{"formula": "Zr₃N₂", "sg": "R3̄c, no. 167", "xc": "r²SCAN", "formation energy [eV per atom]": -1.6}
{"formula": "ScMo₃N₆", "sg": "P6₃22, no. 182", "case": "(101̄2) surface plane", "xc": "r²SCAN", "workfunction [eV]": 5.2}
{"formula": "ScZr2Pd2", "sg": "I4/mmm", "xc": "r²SCAN", "average volume per atom [Å^3/atom]": 19}
{"formula": "VTc2As", "sg": "Fm-3m", "xc": "r2SCAN+rVV10", "shear elastic modulus [GPa]": 69, "elastic modulus (E) [GPa]": 190}
{"formula": "In5As4P", "sg": "Cm", "xc": "r²SCAN", "average volume per atom [Å^3/atom]": 28}
{"formula": "ZrZnAlGe", "sg": "Pmmm, no. 47", "xc": "r²SCAN", "calculated density [g/cm³]": 6.30, "cohesive energy [eV per atom]": 4.05, "N(EF) [per eV per atom]": 0.41}
{"formula": "Cs₂GeCl₄", "sg": "P2₁2₁2, no. 18", "case": "(010) surface plane", "xc": "r2SCAN+rVV10", "E_vac − E_VBM [eV]": 5.8}
{"formula": "Cs₂₄Sn₇As₂Te₂₃", "sg": "P1, no. 1", "case": "(210) surface plane", "xc": "r²SCAN", "remark": "may be polar", "surface energy σ [J/m2]": 0.2}